- Ti10CdIn (C2/m), -2% uniaxial strain along [100]: optPBE-vdW electronic DOS in a window of about ±0.4 eV centered on the Fermi energy 1.394 states/eV per atom, elastic strain energy 1.385 meV/atom, σ (uniaxial, tension positive) -0.978 GPa
- VCrNi<sub>10</sub> (C2/m): LDA+SOC electronic DOS in a window of about ±0.4 eV centered on the Fermi energy 1.324 states/eV per atom, highest spin magnetic moment among all atomic sites 0.719 Bohr magnetons, largest absolute orbital contribution to an atom's magnetic moment 0.009 Bohr magnetons
- IrRhPt<sub>10</sub> (C2/m): HSE12 electronic DOS in a window of about ±0.4 eV centered on the Fermi energy 0.956 states/eV per atom
- MgCdIn (F-43m): HSE12s electronic DOS in a window of about ±0.4 eV centered on the Fermi energy 0.352 states/eV per atom
- Sr9Te2Se (C2/m), on the lattice of Ba9Te2Se: r2SCAN+SOC electronic DOS in a window of about ±0.4 eV centered on the Fermi energy 0.900 states/eV per atom
- PbP (C2/m): optB88-vdW electronic DOS in a window of about ±0.4 eV centered on the Fermi energy 0.452 states/eV per atom
- YZrB<sub>4</sub> (P6/mmm), (1,1) superlattice: rev-vdW-DF2 electronic DOS in a window of about ±0.4 eV centered on the Fermi energy 0.242 states/eV per atom
- La<sub>6</sub>InAgZn<sub>4</sub> (I4/mmm): DFT-PBEsol electronic DOS in a window of about ±0.4 eV centered on the Fermi energy 0.945 states/eV per atom, shear modulus (VRH average) 22.05 GPa, polycrystalline Young's modulus (Hill) 58.10 GPa, elastic tensor component C<sub>11</sub> 92.63 GPa, elastic tensor component C<sub>12</sub> 21.15 GPa, elastic tensor component C<sub>13</sub> 45.73 GPa
- Pd<sub>3</sub>Si (C2/m): DFT (r2SCAN) electronic DOS in a window of about ±0.4 eV centered on the Fermi energy 0.254 states/eV per atom
- HfTi<sub>5</sub>C<sub>6</sub> (P-3m1): DFT (r2SCAN) electronic DOS in a window of about ±0.4 eV centered on the Fermi energy 0.138 states/eV per atom
- CoSiP<sub>2</sub> (C2): DFT-PBEsol electronic DOS in a window of about ±0.4 eV centered on the Fermi energy 0.493 states/eV per atom, frequency of the highest optical mode at Γ in the computed cell 523.6 1/cm
- Zr<sub>3</sub>Ir<sub>6</sub>FeCo<sub>2</sub> (C2/m): LDA+SOC (remark: not the ground state) electronic DOS in a window of about ±0.4 eV centered on the Fermi energy 1.011 states/eV per atom, highest spin magnetic moment among all atomic sites 1.672 Bohr magnetons, largest absolute orbital contribution to an atom's magnetic moment 0.127 Bohr magnetons